Simulation summary

amorphous hafnium silicon oxide (Hf<sub>0.63</sub>Si<sub>0.37</sub>O<sub>2</sub>)
functional: r2SCAN+rVV10
remark: a learned potential made the glass
mean Born effective charge (BEC) on hafnium atoms: 4.78 e
mean Born effective charge (BEC) on oxygen atoms: -2.16 e
mean Born effective charge (BEC) on silicon atoms: 3.53 e

amorphous In–Sb–Te (14 at.% In, 33 at.% Sb and 53 at.% Te)
functional: r2SCAN+rVV10
remark: a learned potential made the glass
dens.: 5.950 g/cc
Young modulus: 25.589 GPa
mean coordination number (MCN): 3.000
average bond length: 2.900 angstrom
E<sub>form</sub>: -0.094 eV per atom